When the (001) RhAsS surface (No. 198) (8.6 Å thin film) is calculated with DFT (PBEsol), the VBM depth below vacuum is 5.02 eV.
When a Sb_Se center in a sheet of Mg2SeI2 (1 out of 7) is calculated with vdW-DF2, the VBM depth below vacuum is 5.85 eV.
We ran r2SCAN meta-GGA on a (100)-cut slab of AgCsBr2 (~10 Å thick, outermost Ag replaced by Cu) and found that its VBM depth below vacuum is 4.81 eV.
We ran HSEsol on a (010)-cut slab of ZnBeS2 (≈7-Å-thick layer, film plane {110} in the underlying cubic frame, outermost S exchanged for Te) and found that its VBM depth below vacuum is 5.74 eV.
We ran PBEsol+D3(BJ) on the (11-20) TlPbCsBr6 surface (No. 149) (11.3 Å thin film) and found that its VBM depth below vacuum is 6.29 eV.
When the (110) PuK2Cl6 surface (No. 12) (17.6 Å thin film) is calculated with r2SCAN meta-GGA, the VBM depth below vacuum is 6.06 eV.
When the (001) V2CaO6 surface (No. 15) (8.3 Å thin film) is calculated with r2SCAN meta-GGA, the VBM depth below vacuum is 7.07 eV.
We ran HSE06 hybrid DFT on the (100) AlTa2O6 surface (No. 136) (9.3 Å thin film) and found that its VBM depth below vacuum is 5.40 eV.
We ran HSE06 hybrid DFT on the (110) B4CO4 surface (No. 82) (16.1 Å thin film) and found that its VBM depth below vacuum is 7.94 eV.
When a (100)-cut slab of Cu2Ba2O3 (around 13 Å in thickness, indices relative to the ordered structure's axes, outermost Ba exchanged for Sr) is calculated with DFT (PBEsol), the VBM depth below vacuum is 3.81 eV.
We ran DFT-LDA on the (100) surface of CaSn2Te3 (Immm) (11.2 Å film) and found that its VBM depth below vacuum is 4.40 eV.
When the (001) Au2RbAsS4 surface (No. 23) (8.6 Å thin film) is calculated with r2SCAN meta-GGA, the VBM depth below vacuum is 5.83 eV.
We ran HSE06 hybrid DFT on the (010) double perovskite TiZnLa2O6 surface (11.2 Å thin film) and found that its VBM depth below vacuum is 6.69 eV.
We ran HISS on the (010) ZnCdMg2O4 surface (No. 8) (8.3 Å thin film) and found that its VBM depth below vacuum is 6.99 eV.
When the (110) chalcopyrite CuBSe2 surface (5.6 Å thin film) is calculated with DFT (PBEsol), the VBM depth below vacuum is 5.45 eV.
When the (100) PdBa2PH surface (No. 11) (13.0 Å thin film) is calculated with N12-SX, the VBM depth below vacuum is 1.58 eV.
When the (110) AgBSe2 surface (No. 122) (8.0 Å thin film) is calculated with DFT (PBEsol), the VBM depth below vacuum is 5.35 eV.
We ran r2SCAN meta-GGA on the (100) SnGe3 surface (No. 5) (H-passivated thin film, t = 4.2 Å) and found that its VBM depth below vacuum is 5.04 eV.
We ran DFT (PBEsol) on the (11-20) OsCrKO6 surface (No. 149) (5.1 Å thin film) (remark: not the ground state) and found that its VBM depth below vacuum is 5.74 eV.
We ran HSE06 hybrid DFT on a neutral Se_Sn center in a sheet of SnPdSe4 (36-atom simulation cell) and found that its VBM depth below vacuum is 6.16 eV.
When the (010) surface of Ag2SiTe3 (Cmc21) (3.8 Å film) is calculated with WC, the VBM depth below vacuum is 5.21 eV.
When a freestanding sheet of ZrTeS4 (No. 12) (1 layer thick) is calculated with DFT-LDA, the VBM depth below vacuum is 6.23 eV.
When the (11-20) Bi2Na5Cs surface (No. 156) (13.6 Å thin film) is calculated with HSE06 hybrid DFT, the VBM depth below vacuum is 3.25 eV.
When the (010) Mg3S2Se surface (No. 9) (12.2 Å thin film) is calculated with r2SCAN meta-GGA, the VBM depth below vacuum is 6.55 eV.
We ran DFT-LDA on a freestanding sheet of ZnTe (No. 166) (3 layers thick) and found that its VBM depth below vacuum is 4.98 eV. As measured, ZnTe (cubic) has an ionisation energy of 5.76 eV (298 K, photoelectric threshold).
When the (101) surface of Y2Ti2O5S2 (I4/mmm) (7.4 Å film) is calculated with r2SCAN meta-GGA, the VBM depth below vacuum is 5.16 eV.
We ran r2SCAN meta-GGA on the (100) surface of CsCdInP2 (C2/m) (6.8 Å film) and found that its VBM depth below vacuum is 3.56 eV.
When the (110) Cd2OS surface (No. 36) (7.0 Å thin film) is calculated with r2SCAN meta-GGA (remark: doubtful: the cells may differ in a second way, such as a distortion that only some of them made, so their differences needn't come from the stated change), the VBM depth below vacuum is 6.19 eV.
When the (110) Al2PAs surface (No. 122) (7.9 Å thin film) is calculated with HSE06 hybrid DFT, the VBM depth below vacuum is 6.07 eV.
We ran DFT-LDA on the (010) Ge5Si surface (No. 11) (H-passivated thin film, t = 6.0 Å) and found that its VBM depth below vacuum is 4.72 eV.
When the (010) Ga2Si2O7 surface (No. 14) (9.4 Å thin film) is calculated with HSE06 hybrid DFT, the VBM depth below vacuum is 8.89 eV.
When the (100) HgRb2GeSe4 surface (No. 82) (15.5 Å thin film) is calculated with DFT (PBEsol), the VBM depth below vacuum is 5.31 eV.